Computed values

With r2SCAN, we obtain for ordered TiRhSb$_{0.5}$As$_{0.5}$ [Pm, #6] a modulus of rigidity of 61.1 GPa, a Young modulus of 163 GPa, a Poisson ratio of 0.33, a ρ$_{calc}$ of 7.72 g cm⁻³, a modulus of hydrostatic compression of 161 GPa and a universal anisotropy index A^U of 0.16.
With r2SCAN, we obtain for FeCoAlGe [F-43m] a modulus of rigidity of 108 GPa, a Young modulus of 268 GPa, a Poisson ratio of 0.24, a ρ$_{calc}$ of 7.72 g cm⁻³, a modulus of hydrostatic compression of 171 GPa and a universal anisotropy index A^U of 0.15.
With r2SCAN+rVV10, we obtain for Y8PtAs3Te4 [R-3m] a modulus of rigidity of 42.6 GPa, a Young modulus of 106 GPa, a Poisson ratio of 0.25, a ρ$_{calc}$ of 6.34 g cm⁻³, a modulus of hydrostatic compression of 70.7 GPa and a universal anisotropy index A^U of 0.85.
With r2SCAN, we obtain for ScMn$_6$P$_4$ [P$\bar{6}$m2, #187] a modulus of rigidity of 91.5 GPa, a Young modulus of 219 GPa, a Poisson ratio of 0.19, a ρ$_{calc}$ of 5.79 g cm⁻³, a modulus of hydrostatic compression of 119 GPa and a universal anisotropy index A^U of 0.07.